At the OFR2 level, InBi2Se4 (Pbam) (on the lattice of InBi2S4) shows an average DOS within approximately ±0.4 eV of the Fermi level of 0.374 states/eV per atom.
According to PET-OMAD-S (machine-learned potential), Pt3AgCd2 (P4/mmm) has a minimum optical phonon frequency ω_min at the Γ point (imaginary modes negative) of 57.93 cm^-1.
At the rVV10 level, C9H8INO2S (P-1) (at 6 GPa) (remark: doubtful: the cell isn't fully relaxed; without LO-TO splitting) shows a highest Γ-point phonon frequency of 3119 cm^-1.
According to SevenNet-0 (machine-learned potential), Cd2OSe (P4/nmm) has an E_form of -0.69 eV/atom.